According to r²SCAN with HSE06 band edges, a Be_Zn center in sphalerite (ZnS) has an only stable charge of 0.00 e.